First-principles data

| Formula | Space group | observed | Theory | Remark | Theoretical energy gap [eV] |
|---|---|---|---|---|---|
| Zn3OF4 | Cc | - | r2SCAN | - | 2.55 |
| Tl3OF | P2_1/m | - | HSE06 | - | 1.08 |
| CsCu2Sc3Se6 (cesium copper scandium selenide) | C2/m | - | HSE06 | - | 1.48 |
| Ca2FeAuN | P4/mmm | - | HSE06 | - | 0.00 |
| BiTaO4 | Pnna | BiTaO4 (phase not stated): band gap 2.7 eV | HSE06 | - | 4.47 |
| PmLiGeO4 | Pbcn | - | HSE06 | 4f levels left out | 6.12 |
| V5Ir4Pt | P4/mmm | - | r2SCAN | - | 0.00 |
| C16H10I2O2 | C2/c | - | HSE06 | - | 3.17 |
| VAg2BaSe3S | P1 | - | HSE06 | - | 0.10 |
| Ca2BiHfO6 (calcium bismuth hafnium oxide) | R3 | - | r2SCAN | - | 0.38 |
| KSi2N3 | Cmc2_1 | - | r2SCAN | - | 4.28 |
| FrAl5S8 | C2/m | - | r2SCAN | - | 2.45 |
| NiSiO3 | C2/c | - | HSE06 | - | 4.88 |
| Ba3MgPu2O9 (barium magnesium plutonium oxide) | P-3m1 | - | HSE06 | - | 2.91 |
| MnSb4O12 | P1 | - | HSE06 | - | 2.99 |
| intermetallic Y3TiFe8 | R3m | - | r2SCAN | - | 0.00 |
| MnNa2P5O15 | P2_1/m | - | HSE06 | - | 3.58 |
| intermetallic Y5IrAu4 | P4/mmm | - | r2SCAN | - | 0.00 |
| CsCaDyBr6 (cesium calcium dysprosium bromide) | P-31c | - | HSE06 | 4f levels left out | 5.98 |
| KNaMoS4 (potassium sodium molybdenum sulfide) | P2_1/m | - | HSE06 | - | 2.08 |
| Ra2NiPaO6 | Fm-3m | - | HSE06 | - | 0.00 |
| Bi2FeTiO6 (bismuth iron titanium oxide) | Pm | - | HSE06 | - | 1.28 |
| KAcHfO4 (potassium actinium hafnium oxide) | I4mm | - | HSE06 | - | 5.29 |
| C6H11Cl5OZr | P-1 | - | HSE06 | - | 4.74 |